Simulation summary

Li2Cd3SiAs4 (P-42m) / r2SCAN meta-GGA / net spin moment 0.00 μ_B/atom
KReO₆C (No. 82) / r2SCAN meta-GGA / net spin moment 0.00 μ_B/atom